Simulation summary

Hf₂ZrSnN (Cmcm)
functional: r2SCAN meta-GGA
formation energy per atom: -1.05 eV per atom

PrNi₂As₂ (I4/mmm)
functional: a learned potential, quasi-harmonic to first order, on a structure that the potential relaxed and DFT didn't
linear thermal expansion coefficient αc at 300 K calculated with a machine learning interatomic potential: 11.4 ppm/°C

Sc4OsCl4 (C2/c)
functional: r2SCAN meta-GGA
formation energy per atom: -1.70 eV per atom

Cs₃Ag₂Pb₂Cl₉ (Cmce)
functional: r2SCAN meta-GGA
net spin moment: 0.00 Bohr magnetons per atom

ordered LaAs₀.₂₅P₀.₇₅ (Pm3̄m), temperature: 300, doping: 20
functional: a constant relaxation time in r2SCAN with spin-orbit coupling
S (n-type, 10²⁰ cm⁻³, 300 K, constant τ): -70 uV/K
S (p-type, 10²⁰ cm⁻³, 300 K, constant τ): 104 uV/K

LiLuTe₂ (P3̄m1), temperature: 600, bands: hse06, doping: 20
functional: r2SCAN's bands fitted to HSE06's (with spin-orbit coupling)
band gap (+) or band overlap (−) of the band structure used, in HSE06 with SOC: 1.29 eV

MgGeAs (Cmcm)
functional: r2SCAN, for the best-conducting or the mean polarisation
lowest plasmon energy ħω_p (highest-conductivity or averaged polarization): 1.97 eV

TlBiSF2 (P3m1)
functional: r2SCAN with spin-orbit coupling
fraction of the CBM spin texture along a single axis (r2SCAN): 50 %
conduction-band-edge spin splitting calculated with r²SCAN: 89 meV
VB-edge spin splitting Δv from r2SCAN: 40 meV
Rashba parameter at the conduction band minimum (r2SCAN): 0.84 eV Å
valley splitting at the valence band maximum (r2SCAN): 0.000 meV

CdAlSbTe (R3m)
functional: r2SCAN, of the electrons alone, at long wavelengths
refractive index: 3.005
Δn: 0.057

CsKS (Pnma)
functional: GGA-PBEsol
calculated band gap Eg: 2.48 eV

Rb₂Te₂ (Immm)
functional: r2SCAN+rVV10
volume: 48.3 A^3/atom

CuGeSiP₃ (Cc)
functional: HSE06 hybrid DFT
calculated minimum direct energy gap: 0.92 eV